Computed values

DFT-PBEsol run on MgSn2Sb2 [Cmc21] (remark: doubtful) finished: c = 6.771 angstrom